DFT results

TiMoPt2Al4 (Pmmm) by PET-OMAD-S (machine-learned potential) → lowest optical phonon at the zone centre (negative if imaginary) 87.43 cm⁻¹
Ag2O3 (Fdd2), -1.5% uniaxial strain along [001] by HSE → lowest optical phonon at the zone centre (negative if imaginary) 115.9 cm⁻¹
tetragonal ordered Zn0.5Cd0.5Se (P-4m2) by GGA-PBEsol → lowest optical phonon at the zone centre (negative if imaginary) 37.29 cm⁻¹
hexagonal CeSH (P6_3/mmc), same cell size and shape as CeSeH by MACE-MPA-0 (machine-learned potential) → lowest optical phonon at the zone centre (negative if imaginary) 78.27 cm⁻¹